1. monoclinic ordered Mg0.5Cd0.5B2C2 (#10): WC (remark: doubtful: it includes the strain energy of another functional's geometry) ΔE_mix vs. Pnnm MgB2C2 and Pnnm CdB2C2 -18.01 meV atom⁻¹